{"formula": "monoclinic LiSrCuO2", "sg": "C2/c, monoclinic", "case": "NM calculation", "xc": "r2SCAN", "mass per unit volume [g/cm3]": 4.68, "cohesion energy [eV/atom]": 4.49}
{"formula": "trigonal AlSiCN", "sg": "P3m1, trigonal", "xc": "r2SCAN", "V/N [Å3/atom]": 10.4}
{"formula": "hexagonal HfMnSi", "sg": "P-62m, hexagonal", "case": "(20-21) surface", "xc": "r2SCAN", "surface energy per unit area [J/m²]": 2.11}
{"formula": "CuCr2S4", "sg": "Fd-3m", "case": "(310) surface", "xc": "r2SCAN", "surface energy per unit area [J/m²]": 0.90}
{"formula": "monoclinic Ba4SnC3", "sg": "P2_1/m, monoclinic", "xc": "r2SCAN", "compression modulus [GPa]": 32}
{"formula": "hexagonal antiperovskite Ba3SbN", "xc": "r2SCAN", "net spin moment [μB per atom]": 0.00}
{"formula": "SbSe3", "sg": "C2", "xc": "r2SCAN+rVV10", "calculated band gap E_g [eV]": 0.15}
{"formula": "orthorhombic Co3Sn3As4", "sg": "Pbca, orthorhombic", "xc": "r2SCAN+rVV10", "enthalpy of formation [eV/atom]": -0.12}
{"formula": "trigonal B6Sb", "sg": "P-3m1, trigonal", "xc": "r2SCAN+rVV10", "calculated band gap E_g [eV]": 0.25}
{"formula": "tetragonal CoCuBe", "sg": "P4/mmm, tetragonal", "case": "(001) surface", "xc": "PBEsol", "surface energy per unit area [J/m²]": 1.98}
{"formula": "hexagonal Ta2VN5", "sg": "P6_3/mmc, hexagonal", "xc": "r2SCAN", "calculated band gap E_g [eV]": 0.00}
{"formula": "triclinic Cs3CoFe3O8", "sg": "P1, triclinic", "xc": "r2SCAN+U", "compression modulus [GPa]": 45}
{"formula": "hexagonal HfW4C5", "sg": "P6_3/mmc, hexagonal", "case": "(10-11) surface", "xc": "r2SCAN", "surface energy per unit area [J/m²]": 3.40}
{"formula": "tetragonal Mn2Co2Al4B", "sg": "P4/mmm, tetragonal", "xc": "r2SCAN", "mass per unit volume [g/cm3]": 5.25, "formation energy with respect to competing phases [meV atom⁻¹]": 162, "cohesion energy [eV/atom]": 4.33, "DOS at the Fermi level [per eV per atom]": 0.49}
{"formula": "tetragonal Zn3O2S", "sg": "P4_2/mnm, tetragonal", "xc": "r2SCAN+rVV10", "net spin moment [μB per atom]": 0.00}
{"formula": "monoclinic CoGaAl2", "sg": "C2/m, monoclinic", "case": "NM calculation", "xc": "r2SCAN", "enthalpy of formation [eV/atom]": -0.31}
{"formula": "Lu2Sc6AlN9", "sg": "R-3", "xc": "HSE06", "enthalpy of formation [eV/atom]": -1.86}
{"formula": "cubic NaCrTe2", "sg": "Fd-3m, cubic", "xc": "HSE06", "calculated band gap E_g [eV]": 0.43}
{"formula": "Bi2IrSe5", "sg": "C2/m", "xc": "r2SCAN+rVV10", "calculated min. direct gap [eV]": 0.93}
{"formula": "RbRh2F6", "sg": "Fd-3m", "xc": "PBEsol", "mass per unit volume [g/cm3]": 4.72, "DOS at the Fermi level [per eV per atom]": 0.32}
{"formula": "cubic LiPd6In2B", "sg": "Fm-3m, cubic", "xc": "r2SCAN", "mass per unit volume [g/cm3]": 9.63, "formation energy with respect to competing phases [meV atom⁻¹]": 289, "cohesion energy [eV/atom]": 3.97, "DOS at the Fermi level [per eV per atom]": 0.39}
{"formula": "Mg10Sn3B7", "sg": "P-3", "xc": "r2SCAN", "calculated band gap E_g [eV]": 0.00}
{"formula": "orthorhombic AgFe2OF5", "sg": "Pmma, orthorhombic", "xc": "r2SCAN+U", "enthalpy of formation [eV/atom]": -2.13}
{"formula": "orthorhombic Sc2AlN3", "sg": "Imm2, orthorhombic", "xc": "r2SCAN", "enthalpy of formation [eV/atom]": -1.95}